{"compound": "ZrTi5Rh6", "space_group": "#65", "method": "DFT (r2SCAN)", "formation energy [eV per atom]": -0.80}
{"compound": "MgNbN2", "space_group": "#141", "method": "DFT (r2SCAN)", "formation energy [eV per atom]": -1.25}
{"compound": "La2GeSe", "space_group": "#59", "method": "r2SCAN+rVV10", "formation energy [eV per atom]": -1.68}
{"compound": "Au4InSn12", "space_group": "#204", "method": "DFT (r2SCAN)", "formation energy [eV per atom]": -0.03}
{"compound": "C16H12O3", "space_group": "#2", "method": "r2SCAN+rVV10", "formation energy [eV per atom]": -0.15}
{"compound": "CuMg2(PO4)2", "space_group": "#2", "method": "DFT (r2SCAN)", "formation energy [eV per atom]": -2.47}
{"compound": "VCrGa", "space_group": "#12", "method": "DFT (r2SCAN)", "formation energy [eV per atom]": -0.11}
{"compound": "KTl2Cu2F7", "space_group": "#139", "method": "DFT (r2SCAN)", "formation energy [eV per atom]": -2.09}
{"compound": "CsNa2Fe3(P2O7)2Cl", "space_group": "#15", "method": "r2SCAN+U", "formation energy [eV per atom]": -2.32}
{"compound": "AuTl5Sb2", "space_group": "#166", "method": "r2SCAN+rVV10", "formation energy [eV per atom]": -0.02}
{"compound": "Co6Ge2Si", "space_group": "#38", "method": "DFT (r2SCAN)", "formation energy [eV per atom]": -0.05}
{"compound": "NaDyIn2Cl6", "space_group": "R3", "method": "r2SCAN+rVV10", "formation energy [eV per atom]": -1.91}
{"compound": "Y5Mg4Ag", "space_group": "#123", "method": "DFT (r2SCAN)", "formation energy [eV per atom]": -0.15}
{"compound": "Mg6BiSb", "space_group": "Amm2", "method": "r2SCAN+rVV10", "formation energy [eV per atom]": -0.09}
{"compound": "Cs3CaCu2F9", "space_group": "#164", "method": "DFT (r2SCAN)", "formation energy [eV per atom]": -2.76}
{"compound": "V2W2Mo3", "space_group": "#12", "method": "DFT (r2SCAN)", "formation energy [eV per atom]": -0.10}
{"compound": "Rb2TlScF6", "space_group": "#148", "method": "DFT (r2SCAN)", "formation energy [eV per atom]": -3.32}
{"compound": "CsBa2Br5", "space_group": "#14", "method": "r2SCAN+rVV10", "formation energy [eV per atom]": -2.44}
{"compound": "GdRh5", "space_group": "#191", "method": "DFT (r2SCAN)", "formation energy [eV per atom]": -0.31}
{"compound": "Sr3Ce2UP6", "space_group": "#12", "method": "r2SCAN+rVV10", "formation energy [eV per atom]": -1.46}
{"compound": "Fe4Rh4Ir5", "space_group": "I4/m", "method": "DFT (r2SCAN)", "formation energy [eV per atom]": -0.10}
{"compound": "Hf2S3", "space_group": "#12", "method": "DFT (r2SCAN)", "formation energy [eV per atom]": -1.76}
{"compound": "CaZn3Sn4O12", "space_group": "#204", "method": "DFT (r2SCAN)", "formation energy [eV per atom]": -1.88}
{"compound": "Tl2NdSmS4", "space_group": "P2/m", "method": "r2SCAN+rVV10", "formation energy [eV per atom]": -1.69}